First-principles data

According to LAK, CaRh₂GaSi [I4mm] has a D(E) averaged from about 0.2 eV below to about 0.2 eV above E_F of 0.399 states/eV per atom.
According to LDA, TiAg [Pmma] has a D(E) averaged from about 0.2 eV below to about 0.2 eV above E_F of 1.432 states/eV per atom, a Fermi-surface average of v_F of 2.419 10⁵ m/s, a spin polarization P close to the Fermi level of -8.77 % and a maximum local spin moment of 0.288 μ_B.